compound & system & functional & donor level (1+/0) above E$_{v}$ [eV] & donor level (1+/0) below E$_{c}$ [eV] \\
\hline
antiperovskite IK$_{3}$O & $\mathrm{N_{O}}$ defect & r²SCAN+rVV10 with HSE06 band edges & 0.76 & 1.61 \\